Simulation summary

compound	space group	case	functional	remark	result	experiment
ordered HgSe0.75S0.25	Pm	-	r2SCAN+D4	-	strong-absorption onset (α = 10 μm⁻¹) 2.555 eV; index of refraction at 589 nm 3.425; k at 589 nm 0.174; index of refraction at 193 nm 1.154; k at 193 nm 1.961	-
4H-ZnS	P6_3mc	+0.5% biaxial strain parallel to (11-20)	v2-sregTM	-	strong-absorption onset (α = 10 μm⁻¹) 3.793 eV; R at 589 nm 20.11 %; index of refraction at 589 nm 2.626; k at 589 nm 0.001; index of refraction at 193 nm 2.372; k at 193 nm 2.128	unstrained ZnS (phase not stated): refractive index 2.356 (Ag-activated)
Cs6OSe2	P-3m1	at 0.5 GPa	DFT (r2SCAN)	-	strong-absorption onset (α = 10 μm⁻¹) 2.995 eV; R at 589 nm 14.62 %; index of refraction at 589 nm 2.238; k at 589 nm 0.000; index of refraction at 193 nm 1.444; k at 193 nm 0.794	-
Cs3SF	Pm-3m	-	TM	-	strong-absorption onset (α = 10 μm⁻¹) 2.868 eV; R at 589 nm 14.39 %; index of refraction at 589 nm 2.222; k at 589 nm 0.001; index of refraction at 193 nm 1.613; k at 193 nm 0.477	-
B20 RuGe	-	+0.75% [001] uniaxial strain	hybrid DFT (HSE06)	doubtful	strong-absorption onset (α = 10 μm⁻¹) 0.655 eV; R at 589 nm 50.09 %; index of refraction at 589 nm 4.813; k at 589 nm 2.188; index of refraction at 193 nm 2.709; k at 193 nm 2.695	-
Zn5CdGeO8	Immm	-	DFT (r2SCAN)	-	strong-absorption onset (α = 10 μm⁻¹) 3.665 eV; R at 589 nm 13.20 %; index of refraction at 589 nm 2.141; k at 589 nm 0.007; index of refraction at 193 nm 2.062; k at 193 nm 0.719	-
Rb2KCu3Bi2	R-3m	with the lattice vectors of Rb2KCu3Sb2	DFT (r2SCAN)	-	strong-absorption onset (α = 10 μm⁻¹) 1.884 eV; R at 589 nm 39.14 %; index of refraction at 589 nm 4.056; k at 589 nm 1.045; index of refraction at 193 nm 1.115; k at 193 nm 1.449	-
ordered Mg0.4Hg0.6Se	I-4m2	with the lattice vectors of Mg2Hg3S5	revM06	-	strong-absorption onset (α = 10 μm⁻¹) 3.637 eV; R at 589 nm 17.14 %; index of refraction at 589 nm 2.413; k at 589 nm 0.000; index of refraction at 193 nm 2.514; k at 193 nm 1.099	-
SrCu2GeSe4	P3_221	-	hybrid DFT (HSE06)	-	strong-absorption onset (α = 10 μm⁻¹) 2.345 eV; R at 589 nm 28.60 %; index of refraction at 589 nm 3.279; k at 589 nm 0.243; index of refraction at 193 nm 2.360; k at 193 nm 1.455	-
CsCl-type SrTe	Pm-3m	at 1 GPa	rMGGAC	-	strong-absorption onset (α = 10 μm⁻¹) 2.506 eV; R at 589 nm 23.43 %; index of refraction at 589 nm 2.876; k at 589 nm 0.013; index of refraction at 193 nm 1.656; k at 193 nm 2.000	SrTe (Fm-3m) at ambient pressure: refractive index 2.408 (at 589 nm)
CdSnSi2O7	C2	-	GW (G₀W₀@HSE06)	-	strong-absorption onset (α = 10 μm⁻¹) 7.386 eV; R at 589 nm 6.091 %; index of refraction at 589 nm 1.655; k at 589 nm 0.000; index of refraction at 193 nm 1.862; k at 193 nm 0.029	-
H4GeNCl3	R3	-	HSE06+D3	-	strong-absorption onset (α = 10 μm⁻¹) 4.059 eV; R at 589 nm 8.127 %; index of refraction at 589 nm 1.798; k at 589 nm 0.000; index of refraction at 193 nm 1.758; k at 193 nm 0.327	-